With rev-vdW-DF2, we obtain for Nb2Cr3Mo (space group R-3m) ((0001) biaxial strain, ε = +0.5%) a N(E) within ~0.2 eV of EF of 1.276 states/eV per atom.

Calculations on NbW (space group Cmmm) (at 2.5 GPa) with DFT-PBEsol yield a N(E) within ~0.2 eV of EF of 0.595 states/eV per atom, a Fermi velocity averaged over the Fermi surface of 7.822 10⁵ m/s, an orientationally averaged unscreened plasma frequency of 8.260 eV and a direction-averaged ρλ of 6.664 10⁻¹⁶ Ω m².

Calculations on Nb2MoAu (space group P4/mmm) with TPSS yield a N(E) within ~0.2 eV of EF of 0.894 states/eV per atom and a Fermi velocity averaged over the Fermi surface of 3.598 10⁵ m/s.

With WC, we obtain for GaSb (space group Fm-3m) a N(E) within ~0.2 eV of EF of 0.572 states/eV per atom and a Fermi velocity averaged over the Fermi surface of 11.58 10⁵ m/s.

With DFT (r2SCAN), we obtain for Mg2ZrPt3 (space group P4/mmm) (remark: doubtful) a N(E) within ~0.2 eV of EF of 0.442 states/eV per atom.

Calculations on Zr4InN2S (space group P-6m2) with DFT-PBEsol yield a N(E) within ~0.2 eV of EF of 0.384 states/eV per atom, a G_Hill of 87.66 GPa, a VRH Young's modulus of 222.7 GPa, a C11 of 258.8 GPa, a C12 of 112.0 GPa and a C13 of 109.8 GPa.

Calculations on Nb2TaMo (space group Pmmm) with vdW-DF2 yield a N(E) within ~0.2 eV of EF of 1.278 states/eV per atom and a Fermi velocity averaged over the Fermi surface of 4.921 10⁵ m/s.

With DFT (LDA), we obtain for WMo (space group P4_2/mmc) a N(E) within ~0.2 eV of EF of 0.498 states/eV per atom.

Calculations on NbTa (space group Cmmm) (constrained to the NbMo lattice) with WC yield a N(E) within ~0.2 eV of EF of 1.330 states/eV per atom and a Fermi velocity averaged over the Fermi surface of 5.635 10⁵ m/s.

Calculations on AgCuO2 (space group Pmna) with hybrid DFT (HSE06) (remark: doubtful: the run may have ended in a false, metastable or unconverged electronic or spin state) yield a N(E) within ~0.2 eV of EF of 0.298 states/eV per atom.

With WC, we obtain for Ca3Al (space group Pm-3m) (remark: doubtful) a N(E) within ~0.2 eV of EF of 1.388 states/eV per atom.

With r²SCAN-L, we obtain for CrCo3 (space group Pm-3m) a N(E) within ~0.2 eV of EF of 1.511 states/eV per atom and a Fermi velocity averaged over the Fermi surface of 2.014 10⁵ m/s.

With r²SCAN+SOC, we obtain for Ba2ZrNbO6 (space group Fm-3m) (at 4 GPa) a N(E) within ~0.2 eV of EF of 0.213 states/eV per atom.

Calculations on Pb2GeSn (space group P3m1) (-2.4% biaxial strain in the (0001) plane) with DFT (LDA) yield a N(E) within ~0.2 eV of EF of 0.202 states/eV per atom, an E(ε) − E(0) of 11.36 meV/atom and a mean biaxial stress (tension positive) of -2.451 GPa.

With hybrid DFT (HSE06), we obtain for NbSi2 (space group Cmcm) a N(E) within ~0.2 eV of EF of 0.307 states/eV per atom.

Calculations on Ti2InB2 (space group Cmmm) with r²SCAN-L yield a N(E) within ~0.2 eV of EF of 0.401 states/eV per atom.

Calculations on TiVCo2Bi2 (space group P-4m2) with DFT-PBEsol yield a N(E) within ~0.2 eV of EF of 0.716 states/eV per atom, a spin polarization ratio near the Fermi energy of 91.63 %, a G_Hill of 46.57 GPa, a VRH Young's modulus of 125.4 GPa, a C11 of 194.8 GPa and a C12 of 126.4 GPa.

With DFT (r2SCAN), we obtain for WNi6Zn (space group P4/mmm) a N(E) within ~0.2 eV of EF of 0.248 states/eV per atom.

With DFT-PBEsol, we obtain for V5Si (space group R-3m) (remark: doubtful: the cells may differ in a second way, such as a distortion that only some of them made, so their differences needn't come from the stated change) a N(E) within ~0.2 eV of EF of 0.917 states/eV per atom.

Calculations on HfCuSi2 (space group P4/nmm) ((001) biaxial strain, ε = +2.4%) with DFT (r2SCAN) yield a N(E) within ~0.2 eV of EF of 0.402 states/eV per atom, an E(ε) − E(0) of 12.68 meV/atom and a mean biaxial stress (tension positive) of 5.425 GPa.

With hybrid DFT (HSE06), we obtain for La2CuSi (space group Fm-3m) a N(E) within ~0.2 eV of EF of 0.611 states/eV per atom and a Fermi velocity averaged over the Fermi surface of 3.279 10⁵ m/s.

With r²SCAN-L, we obtain for Ti3TaIn2 (space group P4/mmm) a N(E) within ~0.2 eV of EF of 0.695 states/eV per atom.

With hybrid DFT (HSE06), we obtain for TiTaAgAl (space group Pmmm) a N(E) within ~0.2 eV of EF of 0.568 states/eV per atom and a Fermi velocity averaged over the Fermi surface of 4.754 10⁵ m/s.

Calculations on LaNiGe2 (space group R-3m) with DFT-PBEsol yield a N(E) within ~0.2 eV of EF of 0.365 states/eV per atom, a Fermi velocity averaged over the Fermi surface of 5.320 10⁵ m/s, an orientationally averaged unscreened plasma frequency of 3.888 eV, a bare in-plane plasma frequency ωp,ab of 3.928 eV, a ħω_p,c of 3.808 eV and a direction-averaged ρλ of 19.39 10⁻¹⁶ Ω m².

With DFT-PBEsol, we obtain for ZnSi (space group P2_1/m) a N(E) within ~0.2 eV of EF of 0.210 states/eV per atom, an orientationally averaged unscreened plasma frequency of 4.860 eV and a direction-averaged ρλ of 19.64 10⁻¹⁶ Ω m².

With r²SCAN+D3(BJ), we obtain for Au2AgZn (space group R-3m) a N(E) within ~0.2 eV of EF of 0.270 states/eV per atom, a Fermi velocity averaged over the Fermi surface of 11.35 10⁵ m/s, an orientationally averaged unscreened plasma frequency of 8.244 eV, a bare in-plane plasma frequency ωp,ab of 7.959 eV, a ħω_p,c of 8.786 eV and a direction-averaged ρλ of 9.771 10⁻¹⁶ Ω m².

With DFT (r2SCAN), we obtain for B11 TiAg (space group P4/nmm) (under +3.6% shear between [100] and [001]) a N(E) within ~0.2 eV of EF of 0.410 states/eV per atom, a Fermi velocity averaged over the Fermi surface of 4.299 10⁵ m/s, an E(ε) − E(0) of 4.296 meV/atom and a shear stress of 2.219 GPa.

With PBEsol+SOC, we obtain for Na2Fe2OTe2 (space group I4/mmm) a N(E) within ~0.2 eV of EF of 0.555 states/eV per atom, a largest atomic spin magnetic moment of 3.371 μB and a maximum on-site orbital magnetic moment (absolute value) of 0.079 μB.

Calculations on In3SbTe2 (IST) (space group Immm) (at 2 GPa) with vdW-DF2 yield a N(E) within ~0.2 eV of EF of 0.366 states/eV per atom.

Calculations on Sr4Ag2N (space group I4/mmm) with HISS yield a N(E) within ~0.2 eV of EF of 0.393 states/eV per atom.

Calculations on Ni3Pd (space group I4/mmm) with vdW-DF-C09 yield a N(E) within ~0.2 eV of EF of 1.684 states/eV per atom, a Fermi velocity averaged over the Fermi surface of 2.416 10⁵ m/s, a spin polarization ratio near the Fermi energy of -78.54 % and a largest atomic spin magnetic moment of 0.684 μB.

Calculations on Ag2Au (space group Cmcm) with optB88-vdW yield a N(E) within ~0.2 eV of EF of 0.282 states/eV per atom.